threefold-coordinated Ga atom with one dangling bond and three N neighbours, near the interface between SiO₂ and the polar faces of Al₀.₂₅Ga₀.₇₅N, 0.6 Å into the Al0.25Ga0.75N from interface 1, the metal face, (0001), of Al0.25Ga0.75N against SiO2, total charge 0, reaction: among the atoms of Ga-H + HCl, a step that breaks Ga-O, Ga-H and Cl-H and forms Al-Cl and H-H / HISS (remark: one path at one site in one model; a more direct path may be much lower; an end point may not be fully relaxed; may include a change elsewhere in the stack; more than one step, with one saddle converged; not checked against measurements) / transition-state energy relative to the isolated neutral passivated site and gas-phase HCl 0.99 eV
an As dangling bond (backed by one As, one Ga and one In) near the interface of Al2O3 on As-terminated In0.5Ga0.5As(001), 1.3 Å into the In0.5Ga0.5As from interface 1, the upper As-terminated (001) face of In0.5Ga0.5As against Al2O3, total charge 0, reaction: among the atoms of As-H + HCl, a step that breaks As-H and As-H and forms H-H / r²SCAN+rVV10 (remark: one path at one site in one model; a more direct path may be much lower; not checked against measurements) / transition-state energy relative to the isolated neutral passivated site and gas-phase HCl 0.66 eV
Si_3≡C• defect near the interface of SiO₂ on the polar faces of 4H-SiC, 0.8 Å into the 4H-SiC from interface 2, the C face, (000-1), of 4H-SiC against SiO2, total charge 0, reaction: C-H + HCl → C-Cl + H2 / r²SCAN+rVV10 (remark: one path at one site in one model; an end point may not be fully relaxed; not checked against measurements) / transition-state energy relative to the isolated neutral passivated site and gas-phase HCl 5.97 eV / ΔE of reaction, isolated reactants to isolated products 1.75 eV